Q: What does HSE06 on r2SCAN geometries give for a Zn atom (bonded to 4 O at 1.90 to 2.06 Å) (the lower in coupling of 2 such) in In-Ga-Zn oxide (amorphous, 1:1:4 metal atomic ratio) (defect-free, quenched sample 2) (remark: such values missed their lab check; a learned potential made the glass)?
A: The nuclear quadrupole coupling constant C_Q of ⁶⁷Zn is -26.3 MHz.

Task: estimate the ωB97M-V/SMD//B3LYP-D4 result for Si-N bond scission by aqueous H3PO4 in Si(NH2)2(OH)-NH2 (a model cluster for Si3N4) (3 further explicit waters, etchant at 1 mol/L, associative path) (remark: this method missed its lab check).
Answer: ΔG(separated reactants → reactant complex) at 25 °C -10.4 kJ/mol, first transition-state free energy with respect to infinitely separated reactants (silicon–oxygen bond formation and hydrogen transfer, 25 °C) 5.1 kJ/mol, free energy of intermediate 1 (adduct) at 25 °C with respect to the separated reactants -73.4 kJ/mol, ΔG of the second intermediate vs. separated reactants (adduct, 25 °C) -73.7 kJ/mol, Gibbs free energy of TS2 (Si–N bond cleavage) relative to the separated reactants at 25 °C -31.4 kJ/mol and G_rel of the product complex (25 °C, reference: infinitely separated reactants) -73.5 kJ/mol

Q: What does DFT (r2SCAN) give for a cobalt-on-silicon substitution in 3C-SiC (remark: this charge state isn't settled)?
A: The Bader charge of the Co atom in charge state -1 is 0.86 e.

Task: estimate the RPBE result for Si solute at the Σ5(210)[001] STGB in fcc Rh (one solute atom per 0.81 nm²) (remark: the same calculation in r2SCAN missed its lab check).
Answer: lowest segregation energy, referenced to a substitutional site in bulk Rh (negative values favour segregation) -0.88 eV

Task: estimate the DFT (r2SCAN) result for an Cu atom inserted into amorphous MgAl2O4 (charge -1, mean over cells' lowest sites) (remark: a learned potential made the glass).
Answer: Bader charge on the Cu atom -0.62 e and total magnetization 0 μ_B

Q: What does PBEsol (partly with r2SCAN force constants) + T-matrix and Boltzmann transport give for a magnesium-on-indium substitution in InAs (charge -1, no free-carrier scattering, 1e20 defects/cm³) (remark: the same calculation in r2SCAN missed its lab check on dopants that give free carriers; the defect's scattering is probably a little low; the change in the bonds probably reaches beyond the atoms calculated; the host's gap nearly or wholly closes in this functional)?
A: The reduction in lattice thermal conductivity at 300 K is 29 % and the increase in thermal resistivity at 300 K is 19 m K/kW.

Task: estimate the harmonic transition-state theory on rev-vdW-DF2 result for ScCp2Cl* + Al(CH3)2Cl* → ScCp2* + Al(CH3)2Cl2* on the Al/Sc-terminated Al3Sc(111) surface (remark: this method missed its lab check on barriers; the path may rise further; only an estimate, as no saddle converged; further bonds break past the saddle).
Answer: log10 of the site-normalized forward rate constant in s⁻¹ at unit coverages, 200 °C 9.0, log10 of the site-normalized forward rate constant in s⁻¹ at unit coverages, 300 °C 9.6, log10 of the site-normalized forward rate constant in s⁻¹ at unit coverages, 400 °C 10.1 and log10 of the reverse rate constant in s⁻¹ at 300 °C, per site at unit coverages 12.4

Task: estimate the transition-state theory on optB88-vdW//r2SCAN+rVV10 result for the reaction Mo(NtBu)2(NMe2)2 → Mo(NtBu)2(NMe2)* + NMe2* (Mo(NtBu)2(NMe2)2 = bis(tert-butylimido)bis(dimethylamido)molybdenum) at a full inhibitor layer of butanal (bound by butanal → C4H7O* + ½ H2; 5.6 per nm²) on bare TiN(100) surface (1.78 nm² cell, gas at 10 Pa) (remark: not checked against measurements; from a constrained structure, not a true saddle; its electronic state is in doubt; the final products' energy is unknown; the inhibitors move aside, over an unknown barrier; with estimated vibrations).
Answer: log10(r_net / s⁻¹) per site at 150 °C, competing reactions neglected -50.7, log10(r_net / s⁻¹) per site at 250 °C, competing reactions neglected -42.4 and log10(r_net / s⁻¹) per site at 350 °C, competing reactions neglected -36.8